Ba2Pd6GaAs [R-3m]; r²SCAN; permittivity at 633 nm (ε1) 3.4; permittivity at 633 nm (ε2) 16
La2Pt5Ga4 [Fmmm]; r²SCAN; permittivity at 633 nm (ε1) -1.3; permittivity at 633 nm (ε2) 15